RPBE//rev-vdW-DF2 predicts that the reaction Co(iPr-dad)2(g) + SiH4(g) → CoSi(s) + 2 CH3CH(CH3)NCCHNC(CH3)CH3(g) + 4 H2(g) (iPr-dad: 1,4-diisopropyl-1,4-diazabutadiene) (remark: this method missed its lab check, putting depositions too far uphill) has a ΔEel for the reaction of 1.33 eV, a reaction free energy at 200 °C with each gas at 1 bar of -2.15 eV, a reaction free energy at 300 °C with each gas at 1 bar of -2.75 eV and a reaction free energy at 400 °C with each gas at 1 bar of -3.37 eV.
r2SCAN+rVV10 gives a C atom (bonded to 3 H and Al; one of 2 alike) of intact adsorbed AlMe2(OiPr) on am-InGaZnO4 with a surface OH concentration of 6.9 per nm² (adsorbate coverage of 0.86 per nm²) (remark: one small patch, and a learned potential made the glass; the surface is metastable, as it has a lower form; a bond of the surface opens) a C-H bond length (min) of 1.09 angstrom, a length of the longest carbon–hydrogen bond of 1.10 angstrom, an interatomic distance between bonded C and Al atoms of 1.97 angstrom and a vertical position with respect to the top non-H surface atom prior to adsorption of 2.3 angstrom.
HSE06 on r2SCAN geometries gives Ni on Ge's site at the 90° Shockley partial in Ge in Fd-3m (Burgers vector 1/6⟨112⟩, line along ⟨110⟩, glide plane (111), core structure: glide set, with the double-period reconstruction, one defect per 16.1 Å of line) (remark: the same calculation in r2SCAN missed its lab check in Si; an electronic state is unsure) a binding energy to the dislocation (positive = attractive) for a mid-gap Fermi level, charge state -2 at the core and -1 in the bulk of 1.06 eV, a defect–dislocation binding energy for q = -1, positive for attraction of 1.01 eV and a defect–dislocation binding energy for q = -2, positive for attraction of 1.08 eV.
r²SCAN gives a suspended (100)-oriented film, 0.76 nm in thickness, of Rh in Fm-3m (4-atomic-layer slab, ordered O adsorption on the top side at a coverage of 6.9 × 10¹⁴ atoms/cm²) (remark: not checked against measurements; for the clean film: magnetic here, unlike the bulk, perhaps spuriously) an energy of adsorption per oxygen atom from 1/2 O2, negative when bound, neglecting zero-point vibrations of -2.04 eV.
PBE0-D3(BJ)//ωB97X-D3(BJ) predicts that the gas-phase dissociative ionization e⁻ + PH2(NHtBu) → PH(NHtBu)⁺ + H + 2 e⁻ (remark: not checked against measurements) has a thermochemical threshold Eth(0 K) of 9.76 eV.
optB88-vdW//r2SCAN+rVV10 predicts that the reaction WCl5 → WCl4* + Cl* at a full inhibitor layer of butanethiol (bound by BuSH → C4H9* + S* + ½ H2; 2.7 per nm²) on clean tungsten (110) surface (1.48 nm² surface unit cell) (remark: not checked against measurements; the inhibitors move aside, over an unknown barrier; the top may be a constrained point on the way into the layer) has an apparent barrier (transition state vs. separated reactants) of -1.20 eV.
RPBE at r2SCAN's lattice gives an O monovacancy adjacent to substitutional C on the Si site in low quartz (SiO2) (defect charge +2, C1 point symmetry) (remark: further local modes may be missing) a ⟨d(C–O)⟩ over 3 O neighbors of the defect C of 1.294 angstrom.
HSE06 gives a C monovacancy adjacent to substitutional P on the C site in 4H-SiC in P63mc (4H polytype, charge 0, spin 1/2, on the hexagonal site of C and the quasi-cubic site of C, about Cs symmetry, nucleus: Si with 4 C at 1.88 to 1.90 Å, 3.11 Å from the atom with the most spin, mean of 2 alike) (remark: this charge is never the stable one; rough, as it's sensitive to the k-mesh; the isotropic part lacks core polarization) a ²⁹Si A-tensor principal component of least magnitude of -5.43 MHz, a ²⁹Si principal hyperfine coupling constant (intermediate in magnitude) of -5.91 MHz and a largest-magnitude principal value of the ²⁹Si hyperfine tensor of -12.8 MHz.
HSE06 on r2SCAN geometries gives an In atom (bonded to 5 O at 2.08 to 2.27 Å) in amorphous indium zinc oxide with an atomic In:Zn ratio of 1:3 (defect-free, melt-quenched sample 4) (remark: such values missed their lab check, which had only other elements; a learned potential made the glass) a ¹¹⁵In nuclear quadrupole coupling constant (C_Q) of -81 MHz.
r2SCAN-D4//ωB97X-D3(BJ) predicts that the gas-phase protolysis Cu(dmap)2 + HCl → Cu(dmap)Cl + Hdmap (Hdmap: 1-dimethylamino-2-propanol, dmap: 1-dimethylamino-2-propoxide) (remark: the same calculation in ωB97M-V missed its lab check on transition metals' reaction enthalpies) has a 298 K reaction enthalpy of -6.8 kJ/mol.
optB88-vdW//rev-vdW-DF2 predicts that the reaction SiH3SiHSiH3* → SiH3SiH* + SiH3* on Si-terminated tetragonal WSi2(112) (remark: the same calculation in rev-vdW-DF2 missed its lab check; no saddle, as the path falls straight to the products) has an energy barrier of the proposed pathway from the adsorbed reactant of 0.53 eV.
ωB97M-V//ωB97X-D3(BJ) predicts that the reaction MnCl2(g) + e⁻ → MnCl(g) + Cl⁻(g) (remark: not checked against measurements) has a thermochemical threshold Eth(0 K) of 1.02 eV.
r2SCAN with HSE06 band edges gives interstitial Mg in alpha-AlF3 in R-3c (in the growth that favours it most, with chemical potentials relative to the elements of -1.19 eV for Mg) (remark: a lower state may be missing; not checked against measurements) a formation energy (charge +1, Fermi level at VBM) of -2.27 eV.
G0W0@r2SCAN + r2SCAN relaxation energies gives substitutional Er in Si-I (remark: not converged with the cell's size; a charge may not be stable; not checked against measurements; 4f levels left out) a (+/0) thermodynamic transition level above the valence band edge of 0.52 eV and an acceptor ionization energy (0/-) of 0.71 eV. In the lab, Si (Fd-3m) shows a defect level below the conduction band of 170 meV, or 0.17 eV (for Er, donor, Er-related defect, thermal activation energy of photocurrent, junction photocurrent spectroscopy).
transition-state theory with Eckart tunneling on PBE0-D3(BJ)//ωB97X-D3(BJ) predicts that the gas-phase reaction Zr(N(CH3)2)4 + HOSiH2OSiH2OH → Zr(OSiH2OSiH2OH)(N(CH3)2)3 + HN(CH3)2 (path: proton relay through the neighboring OH; second reactant: a molecular model of a pair of neighbouring silanols; surface modeled: silica) (remark: not checked against measurements; the direct proton transfer may be lower; overstated, as the saddle lies below the reactants) has a base-10 logarithm of the limiting high-pressure rate constant k∞ in cm³ molecule⁻¹ s⁻¹ at 100 °C of -9.6, a base-10 logarithm of the limiting high-pressure rate constant k∞ in cm³ molecule⁻¹ s⁻¹ at 200 °C of -10.5, a base-10 logarithm of the limiting high-pressure rate constant k∞ in cm³ molecule⁻¹ s⁻¹ at 300 °C of -11.7 and a base-10 logarithm of the limiting high-pressure rate constant k∞ in cm³ molecule⁻¹ s⁻¹ at 400 °C of -12.5.
scalar-relativistic r2SCAN predicts that a pair of neutral V and Xe atoms in vacuum (lowest electronic state found, relative to the separated-atom limit) (remark: not checked against measurements; r2SCAN's free V atom has a configuration that isn't the lowest in CCSD(T)) has an energy relative to the separated atoms at R = 2.8 Å of 0.051 eV and an energy relative to the separated atoms at R = 3 Å of -0.019 eV.
r2SCAN on HSE06 geometries predicts that a divacancy (V2) in cubic diamond (C) (charge +1, spin 1/2, about Cs symmetry, nucleus: C with 4 C at 1.54 to 1.57 Å, 2.44 Å from the atom with the most spin, mean of 2 alike) (remark: may be spin-contaminated; in a test radical the isotropic part was over 25% off the all-electron value) has a carbon-13 contact hyperfine coupling of 21.5 MHz and a dipolar ¹³C hyperfine coupling constant T (A∥ = a_iso + 2T) of 2.80 MHz.
scalar-relativistic MP2 gives a pair of neutral Be and Fe atoms in vacuum (lowest electronic state found, relative to the separated-atom limit) (remark: not checked against measurements) an energy relative to the separated atoms at R = 1.6 Å of 0.187 eV, an energy relative to the separated atoms at R = 1.8 Å of 0.034 eV and an energy relative to the separated atoms at R = 2 Å of -0.439 eV.
a collision-limit estimate on PBE0-D3(BJ) gives the gas-phase reaction Si(SiMe3)(NMe2)3 → Si(NMe2)3 + SiMe3 (remark: not checked against measurements) a log10(k∞,max/s⁻¹) at 200 °C of -14.6, a log10(k∞,max/s⁻¹) at 300 °C of -8.5 and a log10(k∞,max/s⁻¹) at 400 °C of -4.3.
rev-vdW-DF2 gives the reaction Cu(hfac)2* → Cu(hfac)* + hfac* on Al-terminated θ-CuAl2(001) (hfac: hexafluoroacetylacetonate) (remark: this method missed its lab check; it probably has a faster way to split) an activation barrier relative to the adsorbed reactant of 0.36 eV and an energy of the activated complex relative to the reactant in the gas phase of -5.80 eV.
PBE0-D3(BJ) predicts that the gas-phase reaction As(vinyl)Cl2 → AsCl2 + vinyl (remark: not checked against measurements) has a DH_298 (bond dissociation enthalpy) of 286.6 kJ/mol and a reaction entropy at a temperature of 298 K and a pressure of 1 bar of 176 J/(mol K).
r2SCAN+rVV10 predicts that Ca-doped polar orthorhombic ZrO2 (Pca2₁) with Ca on 3.12% of cation sites and charge-compensating vacancies on 1.56% of O sites (film orientation (111), -1% biaxial strain, single quasi-random Zr31CaO63 supercell, lowest unconstrained path located for switching 32 formula units) (remark: not checked against measurements) has a polarization reversal barrier of 27.6 meV per formula unit.
r2SCAN+rVV10 gives the reaction Al(acac)* + Hacac(g) → Al(acac)2* + H* (on O) at a top Al atom (originally bonded to 3 O) on uncovered amorphous Al2O3 surface (surface unit cell of 1.11 nm²) (remark: not checked against measurements; a state may be metastable; one patch of a glass that a learned potential made) a reaction energy of the ligand's uptake of -2.10 eV.
r2SCAN+rVV10 gives wurtzite AlN with Li on 12.5% of the cation sites and Si on 25% of the cation sites (stress-free, one quasi-random Al30Si12Li6N48 cell, single domain) a clamped-ion piezoelectric coefficient e33 of -0.42 C/m², an internal-relaxation part of the piezoelectric stress coefficient e33 of 1.90 C/m² and an elastic stiffness coefficient C33, clamped-ion contribution of 494 GPa.